Within PBEsol, InGeSb in #8 is found to have a volume of 24.0 Å³/atom.